compound  symmetry  method  remark  magnetization M [μB/atom]
AlBe2LiO4  R-3m, no. 166  r²SCAN  -  0.0
Hf3Nb3Sn2  R32, no. 155  r²SCAN  -  0.0
tin diiodide (SnI2)  R-3m, no. 166  rev-vdW-DF2  -  0.0
NdIrGe3  I4mm  r²SCAN  4f moments left out  0.0
corderoite (Cl2Hg3S2)  -  r²SCAN  -  0.0
RhB  P-6m2  r²SCAN+rVV10  -  0.0
D022 Ni3Ta  -  r²SCAN  -  0.0
Ga3AlO6  Cm  r²SCAN  -  0.0
BaInLuO4  Pnma, no. 62  r²SCAN  -  0.0
Ga3IrMg  Pm-3m, no. 221  r²SCAN  -  0.0
ThFe2GeSi  I4mm  r²SCAN  -  0.0
wurtzite magnesium telluride  -  r²SCAN+rVV10  -  0.0
La4Ru3Al5  Amm2  r²SCAN  -  0.0
AcBiPdSb  P4/nmm, no. 129  r²SCAN  -  0.0
Eu2Ir2I  P-6m2  r²SCAN  the magnetic order is undecided  2.6
InNi6Sb  P-6m2, no. 187  r²SCAN  -  0.0